First-principles data

compound; symmetry; case; functional; result; lab value
Be2RuPt; P4/mmm, no. 123; strained +3.6% in shear between [100] and [001]; PET-OMAD-S (machine-learned potential); softest optical mode frequency at q = 0 (negative if unstable) 109.7 cm^-1; -
Ga3AlPAs3; Pm; -; GFN1-xTB (tight binding); softest optical mode frequency at q = 0 (negative if unstable) 59.70 cm^-1; -
MoWS4; P-6m2; -2% biaxial strain in the (0001) plane; DFT (LDA); softest optical mode frequency at q = 0 (negative if unstable) 33.92 cm^-1; -
CrSi2; Fm-3m, no. 225; -; DFT (PBE); softest optical mode frequency at q = 0 (negative if unstable) 254.8 cm^-1; -
Y4Sb2S3; P-43m; -; PET-OMat-S+D3(BJ) (machine-learned potential); softest optical mode frequency at q = 0 (negative if unstable) -40.28 cm^-1; -
RuRhCo8; P3m1; -; MACE-MPA-0 (machine-learned potential); softest optical mode frequency at q = 0 (negative if unstable) 46.54 cm^-1; -
HfZr3S8; Amm2, no. 38; -; SevenNet-0 (machine-learned potential); softest optical mode frequency at q = 0 (negative if unstable) 65.78 cm^-1; -
TaRuCo2; P4/mmm, no. 123; -; PET-OMat-S (machine-learned potential); softest optical mode frequency at q = 0 (negative if unstable) 134.3 cm^-1; -
NaNbSe2; P6_3/mmc, no. 194; biaxial ε∥ = -1.2%, (0001) plane; MACE-MPA-0 (machine-learned potential); softest optical mode frequency at q = 0 (negative if unstable) 35.37 cm^-1; -
CdHgS2; R3m, no. 160; -; PET-OMAD-S (machine-learned potential); softest optical mode frequency at q = 0 (negative if unstable) 30.22 cm^-1; -
In2Te5; I4/m; -; PET-OMat-S (machine-learned potential); softest optical mode frequency at q = 0 (negative if unstable) 47.63 cm^-1; -
thortveitite-type Lu2Si2O7; -; +2.4% [100] uniaxial strain, lateral dimensions fixed; DFT (PBEsol); "softest optical mode frequency at q = 0 (negative if unstable) 87.95 cm^-1; relative permittivity εr (electronic contribution, averaged over directions) 3.317; isotropically averaged refractive index n(λ → ∞) 1.821"; Lu2Si2O7 (C2/m): refractive index = 1.74 (Ce-doped)
Zn2SSe; P3m1, no. 156; under 2 GPa; DFT (PBE); softest optical mode frequency at q = 0 (negative if unstable) 44.64 cm^-1; -
ZnSnO2; P4/nmm, no. 129; -; rev-vdW-DF2; softest optical mode frequency at q = 0 (negative if unstable) -129.1 cm^-1; -
ZnSiAs2; I-42d, no. 122; using the CdSiAs2 cell parameters; DFT (PBEsol); softest optical mode frequency at q = 0 (negative if unstable) 79.12 cm^-1; -
HfSe2; -; 2D sheet, ε_biax = +0.8% in plane; DFT (LDA); softest optical mode frequency at q = 0 (negative if unstable) 97.01 cm^-1; -
TaSbO5; Pm, no. 6; biaxially strained by -4.5% in the (001) plane, cell otherwise fixed; DFT (PBEsol); "softest optical mode frequency at q = 0 (negative if unstable) 80.39 cm^-1; relative permittivity εr (electronic contribution, averaged over directions) 4.712; isotropically averaged refractive index n(λ → ∞) 2.171"; -
InScN2; P3m1, no. 156; using the InGaN2 cell parameters; PET-OMAD-S (machine-learned potential); softest optical mode frequency at q = 0 (negative if unstable) 85.93 cm^-1; -
CrBiMoSb3; Pm; -; MACE-MPA-0 (machine-learned potential); softest optical mode frequency at q = 0 (negative if unstable) 55.63 cm^-1; -
ZnGe2HfO5; P3m1, no. 156; -; r2SCAN+rVV10; softest optical mode frequency at q = 0 (negative if unstable) 13.08 cm^-1; -
cubic double perovskite Ba2MgWO6; -; biaxial ε∥ = +0.8%, (001) plane; DFT (PBEsol); "softest optical mode frequency at q = 0 (negative if unstable) 111.8 cm^-1; relative permittivity εr (electronic contribution, averaged over directions) 4.598; isotropically averaged refractive index n(λ → ∞) 2.144; birefringence Δn (ne − no) -0.003"; -
WZ InAs; -; biaxial ε∥ = +0.5%, (11-20) plane; DFT (LDA); softest optical mode frequency at q = 0 (negative if unstable) 39.42 cm^-1; -
L12 Pt3Sn; Pm-3m; at 5 GPa; MACE-MPA-0 (machine-learned potential); softest optical mode frequency at q = 0 (negative if unstable) 89.13 cm^-1; -
In2PAs; P-4m2, no. 115; -; DFT (LDA); softest optical mode frequency at q = 0 (negative if unstable) 59.33 cm^-1; -